Simulation summary

wurtzite gallium nitride in No. 186, gallium-site vacancy (V$_\text{Ga}$), charge -2, spin 1/2, about Cs symmetry, nucleus: Ga with 4 N at 1.92 to 1.95 Å, 1.93 Å from the atom with the most spin by r2SCAN on HSE06 geometries (remark: the isotropic part lacks core polarization; in a test radical the isotropic part was over 25% off the all-electron value) -> A$_{iso}$(⁶⁹Ga) -98.0 MHz, anisotropic part (A∥ − a$_{iso}$)/2 of the ⁶⁹Ga hyperfine interaction 3.04 MHz
monoclinic gallium oxide, germanium–vacancy complex (Ge$_\text{Ga}$–V$_\text{Ga}$), charge 0, spin 1, on the Ga site with 4 O at a mean 1.84 Å and the Ga site with 4 O at a mean 1.84 Å, about C2h symmetry, nucleus: Ga with 4 O at 1.83 to 1.88 Å, 3.25 Å from the atom with the most spin, mean of 4 alike by DFT-HSE06 (remark: the isotropic part lacks core polarization) -> A$_{iso}$(⁶⁹Ga) -1.56 MHz, anisotropic part (A∥ − a$_{iso}$)/2 of the ⁶⁹Ga hyperfine interaction 0.20 MHz
monoclinic IGZO in No. 10, lithium–hydrogen complex (Li$_\text{Zn}$–H$_\text{i}$), Ga and Zn ordered in rows, charge +1, spin 1/2, about C1 symmetry, nucleus: Ga with 5 O at 1.85 to 2.10 Å, 1.98 Å from the atom with the most spin by r2SCAN on HSE06 geometries (remark: the isotropic part lacks core polarization; in a test radical the isotropic part was over 25% off the all-electron value) -> A$_{iso}$(⁶⁹Ga) -53.9 MHz, anisotropic part (A∥ − a$_{iso}$)/2 of the ⁶⁹Ga hyperfine interaction -1.06 MHz